DFT results

r2SCAN with spin–orbit coupling predicts that CuGaTeSe (Cc) has a spin-orbit split-off energy of 0.34 eV, a hole-band spin splitting of 8 meV, a valence-band spin-splitting coefficient α of 0.59 eV Å, a SOC-induced conduction-band spin splitting of 9 meV and a conduction-band spin-splitting coefficient α of 0.73 eV Å.
r²SCAN predicts that In₃Ni₂La₄ (#10) has a CIE L* of 79, an a* (CIELAB colour) of -1, a CIELAB b* of 3 and a CIE 1976 a,b chroma of 3.